DFT-r2SCAN predicts that Ga5PtRu4 (P4/mmm, #123) has a Ga 4p electron count per atom (filled states) of 2.0 and an EF-referenced center of mass of the occupied Ga 4p partial DOS of -4.28 eV.